Simulation summary

Within r2SCAN fit to orders, Monte Carlo, H2O5Sr3V2 (Immm) is found to have a T_N (fit to magnetic configurations) of 251 K.